Formula & Symmetry & Method & Result \\
\hline
LaNi2Zn5 & Immm & r2SCAN meta-GGA & electrons per atom (filled shells, La 5d) 2.8; band centre from the Fermi level (filled shells, La 5d) -2.21 eV; electrons per atom (filled shells, La 4f) 0.2; band centre from the Fermi level (filled shells, La 4f) -1.51 eV; electrons per atom (filled shells, Ni 3d) 9.0; band centre from the Fermi level (filled shells, Ni 3d) -1.80 eV \\
La$_2$CuIn$_2$ & C2/m & r2SCAN meta-GGA & reflectance (450 nm) 48 %; reflectance (550 nm) 53 %; reflectance (633 nm) 53 %; reflectance (650 nm) 53 % \\
Sc$_2$MgPt$_4$Ga & R$\bar{3}$m & r2SCAN meta-GGA & electrons per atom (filled shells, Ga 4p) 2.5; band centre from the Fermi level (filled shells, Ga 4p) -4.03 eV \\
RaCu$_3$O$_4$ & Cmmm & r2SCAN meta-GGA & net magnetic moment 0.00 μB/atom \\